DFT results

## a-InGaZnO$_4$ model prepared by cooling at 3 K/ps, O atom (neighbours Zn at 1.87 Å (which has 4 O), Zn at 1.93 Å (4 O), In at 2.07 Å (5 O)), sample 1, generated by quenching, no defect introduced, smeared by 1 eV, energy axis anchored to the peak position measured for ZnO
r2SCAN with half a core hole results
remark: such values missed their lab check; a learned potential made the glass
O K-edge absorption onset at a cross section of 0.25 Mb: 531.40 eV
E$_{centroid}$ (O K-edge XAS, 528–548 eV): 538.83 eV
X-ray absorption peak energy E$_p$ (O K edge, 1st of 3 peaks): 533.0 eV
energy of the 2nd of 3 peaks in the O K-edge XANES: 536.9 eV
energy of the 3rd of 3 absorption maxima at the oxygen K edge: 538.8 eV